At the r2SCAN meta-GGA level, orthorhombic iron(III) antimonate (Cmmm, no. 65) (uniaxial strain ε = +2.4% along [010]) shows a frequency of the highest optical mode at Γ in the computed cell of 741.6 cm⁻¹, a maximum local spin moment of 3.934 μ_B, a strain-induced change in total energy of 4.651 meV per atom and an applied uniaxial stress (σ > 0 for tension) of 5.379 GPa.
According to PET-OMat-S (machine-learned potential), γ-vanadium dihydride has a frequency of the highest optical mode at Γ in the computed cell of 1367 cm⁻¹.
At the SevenNet-0 (machine-learned potential) level, ZrPtSi (P4222) shows a frequency of the highest optical mode at Γ in the computed cell of 287.3 cm⁻¹ and a ΔE relative to the F4̄3m configuration of 308.6 meV per atom.
At the SevenNet-0 (machine-learned potential) level, tetragonal Fe₄BiP (P4mm, no. 99) shows a frequency of the highest optical mode at Γ in the computed cell of 343.0 cm⁻¹.